NH2-terminated AlN(0001) with NH3 replacing NH2 on one in four of the top Al atoms, surface N atom (bonded to 3 H and Al; donating 2 H bonds to N, donating an H bond to O; 0.1 Å below the adsorbate-free surface's top heavy atom) beside reacted hexafluoroacetylacetone (enol) (split into C5HF6O2 (with no bond to the surface) and H (on N)), surface coverage 1.00 nm⁻²; r²SCAN ΔSCF on r²SCAN+rVV10 geometries (remark: its lab check passed, but had no case like this; the slab has an unscreened polarization field; other products may be lower); N 1s final-state shift vs. the substrate line: 1.13 eV
Al0.25Ga0.75N/Si3N4 heterostructure formed on the polar surfaces of Al0.25Ga0.75N, N atom (bonded to 1 Si at 1.84 Å, 1 Al at 1.91 Å and 2 Ga at 1.98 to 2.06 Å; 5.1 Å from the defect's centre; 0.7 Å into the Al0.25Ga0.75N from the interface at the N face (000-1) of Al0.25Ga0.75N) at an N vacancy (charge +2; spin moment 1 μB; 1.8 Å into the amorphous Si3N4 from the interface at the N face (000-1) of Al0.25Ga0.75N) in a stack; PBEsol ΔSCF on HSE06 geometries (remark: atoms' shifts narrowly missed their lab check; one small model of the interface); contribution of final-state screening to the nitrogen 1s XPS shift compared with the same atom without the defect: -0.04 eV